We ran SevenNet-0 (machine-learned potential) on Ag4Ga4Se3S5 (#1) and found that its mean atomic volume is 23.5 A^3/atom.

When LaTiAlGe2 (lanthanum titanium aluminum germanide) (#119) is calculated with PET-OMat-S (machine-learned potential), the mean atomic volume is 20.4 A^3/atom.

We ran r2SCAN+D3(BJ)-ATM on Ca2LaTaO6 (calcium lanthanum tantalum oxide) (#12) and found that its mean atomic volume is 14.2 A^3/atom.

When LaO2 (C2/m) is calculated with r2SCAN+rVV10+SOC, the mean atomic volume is 15.3 A^3/atom.

We ran MACE-MPA-0 (machine-learned potential) on Ir4MgCd2Si (Amm2) (remark: doubtful: it relaxed to a cell whose proportions differ from the given one's by over 8%) and found that its mean atomic volume is 15.5 A^3/atom.

When CrAl3 (P63/mmc) is calculated with TM, the mean atomic volume is 14.3 A^3/atom.

We ran DFT-r2SCAN on Y2Au2Bi (P4/mbm) and found that its mean atomic volume is 24.5 A^3/atom.

We ran DFT-PBEsol on the Ta-Ag-Pt compound TaAg5Pt3 (#44) and found that its mean atomic volume is 16.1 A^3/atom.